First-principles data

At the r²SCAN+rVV10 on r²SCAN geometries level, one impact of a neutral 50 eV Ar atom on β-Si$_3$N$_4$(0001) functionalized with 6.0 Si–H bonds per nm² and 6.0 NH per nm² (perpendicular incidence, path 0.10 Å from H lying 0.6 Å above the top and 0.53 Å from N lying 0.2 Å below the top, slab temperature 0 K, at the time of largest force on the projectile) (remark: not checked against measurements; one trajectory, not a mean) shows a potential energy referenced to the undisturbed surface and a distant projectile of 11.24 eV.